Compound & Symmetry & Theory & Volumetric mass density [g/cc] & Decomposition energy ΔE$_d$ (compound minus competing phases) [meV/atom] & Cohesive energy per atom [eV/atom] & lab value \\
\hline
tetragonal Cs$_3$ICl$_2$ & P4/mmm & r²SCAN+rVV10 & 4.33 & 20 & 3.21 & - \\
tetragonal Na$_2$CrO$_4$ & I-42d & r2SCAN meta-GGA & 2.54 & 24 & 4.47 & Na2CrO4 (Cmcm): cohesive energy = 2950.1 kJ/mol (enthalpy of atomisation at 298.15 K); Na2CrO4 (orthorhombic, Cmcm): density = 2.72 g/cm³ (298 K) \\